Calculated properties

formula	space group	functional	result
Ce3NbO6Cl3	P63/m	r²SCAN+U	saturation magnetization 0.12 T; spin polarisation at the Fermi level 100 %
MnSbS2	R-3m, #166	r²SCAN	mean Bader effective charge Q_B of Mn 1.33 e; mean Bader effective charge Q_B of Sb 0.47 e; mean Bader effective charge Q_B of S -0.90 e
K3PmDy2S6	C2/m, #12	r²SCAN+rVV10	minimum Dy–S interatomic distance 2.76 angstrom; minimum Pm–S interatomic distance 2.82 angstrom; minimum K–S interatomic distance 3.14 angstrom
ZrCoSi	P4/nmm, #129	r²SCAN	K_0 149 GPa
SrGdCuSe2S	Cmcm, #63	HSE06	theoretical E_g (direct) 2.28 eV
Cs2PbV2O7	R-3m, #166	r²SCAN	mean Bader effective charge Q_B of Cs 0.89 e; mean Bader effective charge Q_B of Pb 1.53 e; mean Bader effective charge Q_B of V 2.23 e; mean Bader effective charge Q_B of O -1.11 e
CaPbBi2O6	R3	r²SCAN	splitting of the top two valence bands 0.15 eV
Pb2SnCl8	C2/m, #12	r²SCAN+rVV10	electric field gradient (EFG) V_zz at lead nuclei -19.0 ×10²¹ V/m²; asymmetry parameter η of the Pb EFG tensor 0.09; electric field gradient (EFG) V_zz at tin nuclei -11.5 ×10²¹ V/m²; asymmetry parameter η of the Sn EFG tensor 0.16
YCrF6	C2/m, #12	r²SCAN+U+rVV10	V/N 13 Å³ per atom
NiAu2Zn	Fm-3m	r²SCAN	orbital-resolved DOS at E_F for Ni 3d (eV⁻¹ per Ni atom) 0.87; orbital-resolved DOS at E_F for Au 5d (eV⁻¹ per Au atom) 0.087; orbital-resolved DOS at E_F for Zn 3d (eV⁻¹ per Zn atom) 0.008
Rb2TlScBr6	R-3, #148	r²SCAN+rVV10	hole effective mass in the ab plane 2.8 mₑ; effective hole mass along the crystallographic c axis 2.3 mₑ
MgVIr2	P4/mmm, #123	r²SCAN	number of 3d electrons per vanadium atom in filled states 3.8; normalized first moment of the occupied V 3d projected density of states about E_F -2.83 eV; number of 5d electrons per iridium atom in filled states 8.2; normalized first moment of the occupied Ir 5d projected density of states about E_F -3.18 eV